Simulation summary

Compound & Symmetry & System & Functional & Remark & Result \\
\hline
TaWV2Ge2 & P4mm & - & PET-MAD-S 1.6 (machine-learned potential) & without LO-TO splitting & highest phonon wavenumber at q = 0 (without LO–TO splitting) 329 cm⁻¹ \\
CsMg2GaSe4 & I-42m & - & DFT (r2SCAN) & - & m_e* 0.21 m0 \\
silver tetracyanoborate & P-43m & +2.25% strain applied along the [111] axis & DFT (r2SCAN) & - & static dielectric constant κ 3 \\
bismuth sodium titanate & P4mm & - & PBE0 & - & atomic volume 13 Å3/atom \\
paramontroseite vanadium dioxide & Pnma & - & PBEsol+DMFT & - & maximum long-time d-shell magnetic moment in the paramagnetic phase 0.697 μB; largest instantaneous d-shell moment m_inst 1.585 μB; quasi-particle mass in units of the bare band mass 2.083 \\
NbSi5Mo2Ru4 & I4/mmm & - & DFT (PBEsol) & - & E_f -0.5 eV/atom \\
HfRuCoZn & F-43m & constrained to the HfRuCoAl lattice & OFR2 & - & magnetization M 0.0 μB/atom \\
ramsdellite titania & Pnma & (100) biaxial strain, ε_∥ = +2.4%, ε_⊥ = 0 & DFT (r2SCAN) & - & elastic strain energy 10.97 meV per atom; average in-plane stress (tensile positive) 6.094 GPa \\